compound & space group & system & method & remark & result \\
\hline
Ni & Fm$\bar{3}$m, No. 225 & F$_{\mathrm{i}}$ diffusion, path: the lowest for long-range travel & RPBE & a loosely converged saddle; this method missed its lab check & E$_{m}$(ΔV/V$_{0}$ = -1.5%, hydrostatic strain) 0.491 eV; E$_{m}$(ΔV/V$_{0}$ = +1.5%, hydrostatic strain) 0.509 eV; migration energy at -2% biaxial strain in the (111) plane for the most favorable orientation 0.438 eV; activation energy for migration in the most favorable orientation, uniaxially stressed along [100] to -1% strain 0.499 eV; activation energy for migration in the most favorable orientation, uniaxially stressed along [100] to +1% strain 0.503 eV \\
diamond-cubic Ge & Fd$\bar{3}$m, No. 227 & He$_{\mathrm{i}}$ diffusion, path: the lowest for long-range travel, charge 0 & r2SCAN & this method missed its lab check & E$_{m}$(ΔV/V$_{0}$ = -1.5%, hydrostatic strain) 0.636 eV; E$_{m}$(ΔV/V$_{0}$ = +1.5%, hydrostatic strain) 0.600 eV; migration energy at -2% biaxial strain in the (001) plane for the most favorable orientation 0.645 eV; migration energy at +2% biaxial strain in the (001) plane for the most favorable orientation 0.584 eV; activation energy for migration in the most favorable orientation, uniaxially stressed along [110] to -1% strain 0.607 eV; activation energy for migration in the most favorable orientation, uniaxially stressed along [110] to +1% strain 0.593 eV \\
corundum (Al$_{2}$O$_{3}$) & - & diffusion of oxygen-site chlorine via oxygen vacancies, path: the lowest for long-range travel within one plane, charge +1 & r2SCAN & a rival form or path lies close; a doubtful electronic state; not checked against measurements & E$_{m}$(ΔV/V$_{0}$ = -1.5%, hydrostatic strain) 4.937 eV; E$_{m}$(ΔV/V$_{0}$ = +1.5%, hydrostatic strain) 4.701 eV; E$_{m}$ at -2% biaxial (001) in-plane strain 5.160 eV; E$_{m}$ at +2% biaxial (001) in-plane strain 4.421 eV; activation energy for migration in the most favorable orientation, uniaxially stressed along [100] to -1% strain 4.870 eV; activation energy for migration in the most favorable orientation, uniaxially stressed along [100] to +1% strain 4.706 eV \\
fcc Rh & - & diffusion of rhodium-site tungsten via rhodium vacancies, path: the lowest for long-range travel & PBEsol & a rival form or path lies close; this method missed its lab check & E$_{m}$(ΔV/V$_{0}$ = -1.5%, hydrostatic strain) 2.351 eV; E$_{m}$(ΔV/V$_{0}$ = +1.5%, hydrostatic strain) 2.244 eV; migration energy at -2% biaxial strain in the (111) plane for the most favorable orientation 2.342 eV; migration energy at +2% biaxial strain in the (111) plane for the most favorable orientation 2.153 eV; activation energy for migration in the most favorable orientation, uniaxially stressed along [100] to -1% strain 2.251 eV; activation energy for migration in the most favorable orientation, uniaxially stressed along [100] to +1% strain 2.175 eV \\
4H-SiC & - & Li$_{\mathrm{i}}$ diffusion, path: the lowest for long-range travel within one plane, charge +1 & r2SCAN & a rival form or path lies close; not checked against measurements & E$_{m}$(ΔV/V$_{0}$ = -1.5%, hydrostatic strain) 2.047 eV; E$_{m}$(ΔV/V$_{0}$ = +1.5%, hydrostatic strain) 1.979 eV; E$_{m}$ at -2% biaxial (001) in-plane strain 2.045 eV; E$_{m}$ at +2% biaxial (001) in-plane strain 1.974 eV; activation energy for migration in the most favorable orientation, uniaxially stressed along [100] to -1% strain 1.998 eV; activation energy for migration in the most favorable orientation, uniaxially stressed along [100] to +1% strain 1.967 eV \\
wurtzite GaN & - & Au$_{\mathrm{i}}$ diffusion, path: the lowest for long-range travel within one plane, charge +1 & r2SCAN & a rival form or path lies close; not checked against measurements & E$_{m}$(ΔV/V$_{0}$ = -1.5%, hydrostatic strain) 1.051 eV; E$_{m}$(ΔV/V$_{0}$ = +1.5%, hydrostatic strain) 1.005 eV; E$_{m}$ at -2% biaxial (001) in-plane strain 1.433 eV; E$_{m}$ at +2% biaxial (001) in-plane strain 0.754 eV; activation energy for migration in the most favorable orientation, uniaxially stressed along [100] to -1% strain 1.044 eV; activation energy for migration in the most favorable orientation, uniaxially stressed along [100] to +1% strain 0.962 eV \\
orthorhombic NiSi & Pnma, No. 62 & C$_{\mathrm{i}}$ diffusion, path: the lowest for long-range travel along one line & PBEsol & a rival form or path lies close; not checked against measurements & E$_{m}$(ΔV/V$_{0}$ = -1.5%, hydrostatic strain) 0.945 eV; E$_{m}$(ΔV/V$_{0}$ = +1.5%, hydrostatic strain) 0.891 eV; E$_{m}$ at -2% biaxial (001) in-plane strain 1.145 eV; migration energy at -1% strain under uniaxial stress along [100] 1.022 eV; migration energy at +1% strain under uniaxial stress along [100] 0.837 eV \\
ZnGaInO$_{4}$ & P2/m, No. 10 & B$_{\mathrm{i}}$ diffusion, with its cations ordered, path: the lowest for long-range travel along one line, charge +3 & r2SCAN & a rival form or path lies close; not checked against measurements & E$_{m}$(ΔV/V$_{0}$ = -1.5%, hydrostatic strain) 1.456 eV; E$_{m}$(ΔV/V$_{0}$ = +1.5%, hydrostatic strain) 1.376 eV; E$_{m}$ at -2% biaxial (001) in-plane strain 1.463 eV; E$_{m}$ at +2% biaxial (001) in-plane strain 1.380 eV; migration energy at -1% strain under uniaxial stress along [100] 1.444 eV; migration energy at +1% strain under uniaxial stress along [100] 1.390 eV \\
alpha-quartz GeO2 & P3121 & N migration by the interstitial mechanism, path: the lowest for long-range travel, charge -1 & r2SCAN & a rival form or path lies close; not checked against measurements & E$_{m}$(ΔV/V$_{0}$ = -1.5%, hydrostatic strain) 1.733 eV; E$_{m}$(ΔV/V$_{0}$ = +1.5%, hydrostatic strain) 1.798 eV; E$_{m}$ at -2% biaxial (001) in-plane strain 1.679 eV; E$_{m}$ at +2% biaxial (001) in-plane strain 1.875 eV; activation energy for migration in the most favorable orientation, uniaxially stressed along [100] to -1% strain 1.743 eV; activation energy for migration in the most favorable orientation, uniaxially stressed along [100] to +1% strain 1.785 eV \\
polar orthorhombic HfO$_{2}$ & Pca2$_{1}$, No. 29 & Cu$_{\mathrm{i}}$ diffusion, path: the lowest for long-range travel along one line, charge +2 & r2SCAN & the supercell may bias an open shell's anisotropy; not checked against measurements & E$_{m}$(ΔV/V$_{0}$ = -1.5%, hydrostatic strain) 1.941 eV; E$_{m}$(ΔV/V$_{0}$ = +1.5%, hydrostatic strain) 1.846 eV; E$_{m}$ at -2% biaxial (001) in-plane strain 1.980 eV; E$_{m}$ at +2% biaxial (001) in-plane strain 1.842 eV; migration energy at -1% strain under uniaxial stress along [100] 1.910 eV; migration energy at +1% strain under uniaxial stress along [100] 1.874 eV \\
diamond cubic Si & - & diffusion of silicon-site carbon via silicon vacancies, path: the lowest for long-range travel, charge -1 & r2SCAN & a rival form or path lies close; this method missed its lab check & E$_{m}$(ΔV/V$_{0}$ = -1.5%, hydrostatic strain) 2.658 eV; E$_{m}$(ΔV/V$_{0}$ = +1.5%, hydrostatic strain) 2.783 eV; migration energy at -2% biaxial strain in the (001) plane for the most favorable orientation 2.344 eV; migration energy at +2% biaxial strain in the (001) plane for the most favorable orientation 2.444 eV; activation energy for migration in the most favorable orientation, uniaxially stressed along [110] to -1% strain 2.643 eV; activation energy for migration in the most favorable orientation, uniaxially stressed along [110] to +1% strain 2.626 eV \\
bixbyite In2O3 & Ia-3 & Ar migration by the interstitial mechanism, path: the lowest for long-range travel, charge 0 & r2SCAN & not checked against measurements & E$_{m}$(ΔV/V$_{0}$ = -1.5%, hydrostatic strain) 2.660 eV; E$_{m}$(ΔV/V$_{0}$ = +1.5%, hydrostatic strain) 2.620 eV; migration energy at -2% biaxial strain in the (001) plane for the most favorable orientation 2.438 eV; migration energy at +2% biaxial strain in the (001) plane for the most favorable orientation 2.331 eV; activation energy for migration in the most favorable orientation, uniaxially stressed along [110] to -1% strain 2.603 eV; activation energy for migration in the most favorable orientation, uniaxially stressed along [110] to +1% strain 2.648 eV \\
fluorite-type CoSi2 & Fm-3m & He migration by the interstitial mechanism, path: the lowest for long-range travel & PBEsol & not checked against measurements & E$_{m}$(ΔV/V$_{0}$ = -1.5%, hydrostatic strain) 3.302 eV; E$_{m}$(ΔV/V$_{0}$ = +1.5%, hydrostatic strain) 3.035 eV; migration energy at -2% biaxial strain in the (001) plane for the most favorable orientation 3.264 eV; activation energy for migration in the most favorable orientation, uniaxially stressed along [100] to +1% strain 3.138 eV \\
beta-Si$_{3}$N$_{4}$ & - & P$_{\mathrm{i}}$ diffusion, path: the lowest for long-range travel along one line, charge +1 & r2SCAN & a rival form or path lies close; a doubtful electronic state; not checked against measurements & E$_{m}$(ΔV/V$_{0}$ = -1.5%, hydrostatic strain) 0.205 eV; E$_{m}$(ΔV/V$_{0}$ = +1.5%, hydrostatic strain) 0.216 eV; E$_{m}$ at +2% biaxial (001) in-plane strain 0.182 eV; activation energy for migration in the most favorable orientation, uniaxially stressed along [100] to +1% strain 0.207 eV \\
α-Ti & P6$_{3}$/mmc, No. 194 & O$_{\mathrm{i}}$ diffusion, path: the lowest for long-range travel & PBEsol & this method missed its lab check & E$_{m}$(ΔV/V$_{0}$ = -1.5%, hydrostatic strain) 2.223 eV; E$_{m}$(ΔV/V$_{0}$ = +1.5%, hydrostatic strain) 2.128 eV; E$_{m}$ at -2% biaxial (001) in-plane strain 2.258 eV; activation energy for migration in the most favorable orientation, uniaxially stressed along [100] to -1% strain 2.160 eV \\
Si2N2O & Cmc21 & Ti migration by the interstitial mechanism, path: the lowest for long-range travel along one line, charge +2 & r2SCAN & a rival form or path lies close; the supercell may bias an open shell's anisotropy; not checked against measurements & E$_{m}$(ΔV/V$_{0}$ = -1.5%, hydrostatic strain) 0.991 eV; E$_{m}$(ΔV/V$_{0}$ = +1.5%, hydrostatic strain) 0.812 eV; E$_{m}$ at -2% biaxial (001) in-plane strain 1.134 eV; E$_{m}$ at +2% biaxial (001) in-plane strain 0.689 eV; migration energy at -1% strain under uniaxial stress along [100] 0.898 eV; migration energy at +1% strain under uniaxial stress along [100] 0.906 eV \\